formula & space group & theory & remark & maximum effective mass of holes over all directions with the HSE06 hybrid functional [m_0] \\
\hline
Hf2Fe4PbSr4Ba4O16Br6 & P2/m, monoclinic & HSE & or more, without spin-orbit coupling & 50 \\